DFT results

Formula  Symmetry  Case  Functional  Remark  Result  measured
3C-silicon carbide  -  [001], [110] shear strain component = +1.5%  PBE  -  lowest optical phonon at the zone centre (negative if imaginary) 766.0 cm⁻¹; mean electronic relative permittivity 7.006; long-wavelength refractive index (mean over directions) 2.647  unstrained SiC (3C, F-43m): electronic permittivity = 6.38 (298 K), refractive index = 2.6916 (at 498 nm)
HgMg₂O₃  P3̄m1  -  MACE-MPA-0 (machine-learned potential)  -  lowest optical phonon at the zone centre (negative if imaginary) 27.47 cm⁻¹  -
Ge5SiN8  R-3m  -  PBEsol  -  lowest optical phonon at the zone centre (negative if imaginary) 149.2 cm⁻¹; mean electronic relative permittivity 6.559  -
Ru₂PbBaO₆  I4̄2m  -  MACE-MPA-0 (machine-learned potential)  -  lowest optical phonon at the zone centre (negative if imaginary) -58.45 cm⁻¹  -
Ga2AlAs2Sb  Imm2  -  PBEsol  -  lowest optical phonon at the zone centre (negative if imaginary) 59.21 cm⁻¹  -
AlBiSc₂O₆  R3  -  PBE  -  lowest optical phonon at the zone centre (negative if imaginary) 107.8 cm⁻¹  -
InScNP  P3m1  +1.5% biaxial strain in the (0001) plane  PET-OMAD-S (machine-learned potential)  -  lowest optical phonon at the zone centre (negative if imaginary) 93.17 cm⁻¹  -
manganese telluride (MnTe)  P6₃/mmc  -  vdW-DF-C09  not the ground state  lowest optical phonon at the zone centre (negative if imaginary) 130.6 cm⁻¹  -
Mo₂Zr₃Si₃  P6₃/mcm  -  MACE-MPA-0 (machine-learned potential)  -  lowest optical phonon at the zone centre (negative if imaginary) 85.54 cm⁻¹  -
Ni₄CoTi₃Si₄  Pm  -  PET-OMat-S (machine-learned potential)  -  lowest optical phonon at the zone centre (negative if imaginary) 104.7 cm⁻¹  -
tetragonal rutile vanadium dioxide  -  -  PBE  -  lowest optical phonon at the zone centre (negative if imaginary) -265.3 cm⁻¹  -
Cr₃W₄  C2/m  -  MACE-MPA-0 (machine-learned potential)  -  lowest optical phonon at the zone centre (negative if imaginary) 128.0 cm⁻¹  -
Ni₅PdFeMn  Pmm2  -  PET-OMat-S (machine-learned potential)  -  lowest optical phonon at the zone centre (negative if imaginary) 130.6 cm⁻¹  -
RuTiSr₂O₆  I4/m  -  MACE-MPA-0 (machine-learned potential)  -  lowest optical phonon at the zone centre (negative if imaginary) 14.71 cm⁻¹  -
TiSiC₂  P3m1  -  MACE-MPA-0 (machine-learned potential)  -  lowest optical phonon at the zone centre (negative if imaginary) 95.57 cm⁻¹  -
SnCu₃  P6₃/mmc  -  MACE-MPA-0 (machine-learned potential)  -  lowest optical phonon at the zone centre (negative if imaginary) 76.99 cm⁻¹  -
CdHgV4O8  F-43m  -  SevenNet-l3i5 (machine-learned potential)  not the ground state  lowest optical phonon at the zone centre (negative if imaginary) -42.10 cm⁻¹  -
Nb₂CSi  R3̄m  -  PET-OMat-S (machine-learned potential)  -  lowest optical phonon at the zone centre (negative if imaginary) 163.0 cm⁻¹  -
zirconium titanate (ZrTiO₄)  I4̄m2  under uniaxial strain of +0.5% in the [110] direction  rigid-ion Morse (force field)  -  lowest optical phonon at the zone centre (negative if imaginary) 207.5 cm⁻¹  -
β-beryllium oxide  -  (001) biaxial strain, ε = -2%  r²SCAN  -  lowest optical phonon at the zone centre (negative if imaginary) 177.3 cm⁻¹; mean electronic relative permittivity 2.881  unstrained BeO (P63mc): electronic permittivity = 2.93 (infrared Lorentz oscillator parameter)
InSbSe₂Te  R3m  (0001) in-plane biaxial strain of +2%, no out-of-plane cell relaxation  MACE-MPA-0+D3(BJ) (machine-learned potential)  -  lowest optical phonon at the zone centre (negative if imaginary) 32.69 cm⁻¹  -
Ru₂Pt₂GeSi  R3m  -  SevenNet-l3i5 (machine-learned potential)  -  lowest optical phonon at the zone centre (negative if imaginary) 51.74 cm⁻¹  -
α-Ti  P63/mmc  -  PBEsol  -  lowest optical phonon at the zone centre (negative if imaginary) 128.2 cm⁻¹  -
MoW₂Si₆  C2/m  (010) in-plane biaxial strain of +1%, no out-of-plane cell relaxation  MACE-MPA-0 (machine-learned potential)  -  lowest optical phonon at the zone centre (negative if imaginary) 114.5 cm⁻¹  -
AlB2-type YB2  P6/mmm  -  r²SCAN  -  lowest optical phonon at the zone centre (negative if imaginary) 352.0 cm⁻¹  -
wurtzite indium arsenide  -  (112̄0) biaxial strain, ε = +2.4%  GFN1-xTB (tight binding)  -  lowest optical phonon at the zone centre (negative if imaginary) 21.27 cm⁻¹  -
GaBNAs  P6̄m2  -  PET-MAD-S 1.6+D3(BJ) (machine-learned potential)  -  lowest optical phonon at the zone centre (negative if imaginary) 28.41 cm⁻¹  -
ZnCdSi₂O₆  R3  -  SevenNet-l3i5 (machine-learned potential)  -  lowest optical phonon at the zone centre (negative if imaginary) 97.25 cm⁻¹  -
ZrHfSe₄  P3̄m1  (0001) in-plane biaxial strain of +2%, no out-of-plane cell relaxation  PET-OMAD-S+D3(BJ) (machine-learned potential)  -  lowest optical phonon at the zone centre (negative if imaginary) 32.01 cm⁻¹  -
Mo₅W₃N₈  P3m1  -  PET-OMat-S (machine-learned potential)  -  lowest optical phonon at the zone centre (negative if imaginary) 55.06 cm⁻¹  -
Sn₂GeSi₂  R3m  -  MACE-MPA-0 (machine-learned potential)  -  lowest optical phonon at the zone centre (negative if imaginary) 28.76 cm⁻¹  -
GaInN₂  P4̄m2  -  LDA  -  lowest optical phonon at the zone centre (negative if imaginary) 145.1 cm⁻¹  -